Computed values

Calculations on gaseous Re(O)Me (name: methyloxorhenium) with CCSD(T)//ωB97X-D3(BJ) (remark: not checked against measurements; spin-contaminated) yield an E(neutral) − E(anion) with both at the neutral equilibrium geometry of 1.14 eV.